DFT results

When F at the O position paired with the O vacancy in m-hafnium dioxide (charge 0, spin 1/2, on the O site with 4 Hf at a mean 2.20 Å and the O site with 3 Hf at a mean 2.08 Å, about C1 symmetry, nucleus: Hf with 7 O at 2.04 to 2.27 Å, 3.57 Å from the atom with the most spin) is calculated with HSE (remark: hardly checked against measurements for such a metal; the orbital term is left out, and may be large; the isotropic part lacks core polarization), the A_iso(¹⁷⁷Hf) is 9.11 MHz and the ¹⁷⁷Hf dipolar HFC A_dip (A∥ = A_iso + 2A_dip) is -0.33 MHz.